Computed values

## Mg2InAl3Te4Se4 (P1)
r2SCAN+rVV10 results
magnetization M: 0.00 Bohr magnetons per atom

## Cu7HfGeMo3O20 (P1)
HSE06 results
remark: the magnetic order is undecided
magnetization M: 0.22 Bohr magnetons per atom

## Zr<sub>2</sub>HSe (P4/nmm)
r2SCAN+rVV10 results
magnetization M: 0.00 Bohr magnetons per atom

## RbTa<sub>7</sub>Mo<sub>2</sub>N<sub>10</sub> (P-6m2)
r2SCAN+rVV10 results
magnetization M: 0.00 Bohr magnetons per atom